DFT results

## niobium arsenide (NbAs) (I4_1md, tetragonal), (1 1 0) slab, 7.3 Å thick layer
optB88-vdW results
work function: 4.26 eV